Calculated properties

orthorhombic LaTiO3 (Pnma) / r2SCAN / mass density 6.27 g/cc / energy above the convex hull of competing phases -18 meV/atom / atomisation energy per atom 6.95 eV/atom
MgHf4Nb6Sn4C8 (P2/m) / r2SCAN / mass density 8.72 g/cc / atomisation energy per atom 6.74 eV/atom / electronic density of states at the Fermi level N(EF) 0.211 per eV per atom
MnCo5Pt4 (C2/m) / r2SCAN / mass density 14.24 g/cc / energy above the convex hull of competing phases 76 meV/atom / atomisation energy per atom 5.15 eV/atom / electronic density of states at the Fermi level N(EF) 0.65 per eV per atom
SrLa3Cr2Ru2O12 (P1) / r2SCAN / mass density 6.91 g/cc / energy above the convex hull of competing phases 15 meV/atom / atomisation energy per atom 6.06 eV/atom
CsNaCdTe2 (Cccm) / r2SCAN+rVV10 / mass density 4.74 g/cc / atomisation energy per atom 2.66 eV/atom
ordered AlAs0.5P0.5 (Pna2_1) / r2SCAN+rVV10 / mass density 3.08 g/cc / energy above the convex hull of competing phases 8 meV/atom / atomisation energy per atom 4.18 eV/atom
Pd3Pt3SiBi2 (P-62m) / LDA / mass density 14.65 g/cc / energy above the convex hull of competing phases 101 meV/atom / electronic density of states at the Fermi level N(EF) 0.39 per eV per atom
RbZnH2 (P4/mbm) / r2SCAN+rVV10 / mass density 2.90 g/cc / energy above the convex hull of competing phases 211 meV/atom / atomisation energy per atom 1.88 eV/atom / electronic density of states at the Fermi level N(EF) 0.10 per eV per atom